{"compound": "orthorhombic BaSrGe", "space_group": "Pnma", "method": "r²SCAN", "remark": "may be too low, without LO-TO splitting", "highest phonon frequency [cm-1]": 156}
{"compound": "Rb2Co(H2P2O7)2·2H2O", "space_group": "P-1", "method": "r2SCAN+U", "highest phonon frequency [cm-1]": 3484, "highest longitudinal phonon frequency at gamma [cm-1]": 3484, "mean phonon frequency [cm-1]": 768, "Debye temperature of the mean phonon frequency [K]": 1474, "widest phonon gap [cm-1]": 899, "zero point energy [meV/atom]": 142.9}
{"compound": "monoclinic Li3(TeO3)(OH)", "space_group": "P2_1/m", "method": "r2SCAN+rVV10", "highest phonon frequency [cm-1]": 3783, "highest longitudinal phonon frequency at gamma [cm-1]": 3783, "mean phonon frequency [cm-1]": 520, "Debye temperature of the mean phonon frequency [K]": 998, "widest phonon gap [cm-1]": 2960, "zero point energy [meV/atom]": 96.8}
{"compound": "MnP-type PdSi", "space_group": "Pnma", "method": "r²SCAN", "highest phonon frequency [cm-1]": 383, "mean phonon frequency [cm-1]": 208, "Debye temperature of the mean phonon frequency [K]": 399, "widest phonon gap [cm-1]": 35, "zero point energy [meV/atom]": 38.7, "isochoric specific heat at 298 K [J/(g K)]": 0.337}